Crystal; Space group; Method; Result
ZrNbGe2Sb2; P4mm, No. 99; DFT-r2SCAN; "interband ε2 (0.5 eV) 26; interband ε2 (0.75 eV) 19; interband ε2 (1 eV) 15; interband ε2 (1.25 eV) 15; interband ε2 (1.5 eV) 12; interband ε2 (2 eV) 20"
Mg2Pd3In; P-3m1; DFT-r2SCAN; "interband ε2 (0.5 eV) 67; interband ε2 (0.75 eV) 17; interband ε2 (1 eV) 6.8; interband ε2 (1.25 eV) 3.9; interband ε2 (1.5 eV) 2.8; interband ε2 (2 eV) 4.6"
TiBiSb; Ima2, No. 46; DFT-r2SCAN; "interband ε2 (3 eV) 29; interband ε2 (5 eV) 10"
Cu5GaP; P4/mmm, No. 123; DFT-r2SCAN; "interband ε2 (3 eV) 11; interband ε2 (5 eV) 7.0"
Mg2Pd4Ga3; C2/m; DFT-r2SCAN; "interband ε2 (0.5 eV) 69; interband ε2 (0.75 eV) 41; interband ε2 (1 eV) 29; interband ε2 (1.25 eV) 20; interband ε2 (1.5 eV) 15; interband ε2 (2 eV) 9.6"
EuZrS3; Pnma; DFT-r2SCAN; "interband ε2 (3 eV) 7.4; interband ε2 (5 eV) 5.7"
Ti4ZnPN2; P-6m2, No. 187; DFT-r2SCAN; "interband ε2 (3 eV) 14; interband ε2 (5 eV) 11"
CaPdSn4; Cmmm, No. 65; DFT-r2SCAN; "interband ε2 (0.5 eV) 85; interband ε2 (0.75 eV) 46; interband ε2 (1 eV) 40; interband ε2 (1.25 eV) 34; interband ε2 (1.5 eV) 30; interband ε2 (2 eV) 20"
Y2MgRu; P4/mmm, No. 123; DFT-r2SCAN; "interband ε2 (0.5 eV) 65; interband ε2 (0.75 eV) 24; interband ε2 (1 eV) 32; interband ε2 (1.25 eV) 23; interband ε2 (1.5 eV) 19; interband ε2 (2 eV) 21"
Y6SnAs2S3; C2/m, No. 12; DFT-r2SCAN; "interband ε2 (3 eV) 7.4; interband ε2 (5 eV) 7.1"
Y2Al3; Cmce, No. 64; DFT-r2SCAN; "interband ε2 (0.5 eV) 59; interband ε2 (0.75 eV) 37; interband ε2 (1 eV) 27; interband ε2 (1.25 eV) 22; interband ε2 (1.5 eV) 21; interband ε2 (2 eV) 17"
MgTaCoIr; F-43m, No. 216; DFT-r2SCAN; "interband ε2 (0.5 eV) 34; interband ε2 (0.75 eV) 30; interband ε2 (1 eV) 21; interband ε2 (1.25 eV) 17; interband ε2 (1.5 eV) 15; interband ε2 (2 eV) 19"